Calculated properties

Task: estimate the hybrid DFT (HSE06) result for In2F3 (space group C2/m) (-0.75% biaxial strain in the (001) plane).
Answer: largest F–ligand distance in the first coordination shell 2.882 Å and strain perpendicular to the (001) plane 0.773 %

Task: estimate the HSE06+D3 result for monoclinic C₆H₆BFO₂ (space group P2₁/c) (under biaxial strain of -1% in the (010) plane).
Answer: largest F–ligand distance in the first coordination shell 1.356 Å and strain perpendicular to the (010) plane 0.383 %

Q: What does DFT (r2SCAN) give for orthorhombic Sc₃SbIn₂F₁₄ (space group Imm2)?
A: The largest F–ligand distance in the first coordination shell is 2.594 Å.

Task: estimate the r²SCAN+D3(BJ) result for orthorhombic PtNO₂F₆ (space group Cmmm).
Answer: largest F–ligand distance in the first coordination shell 1.911 Å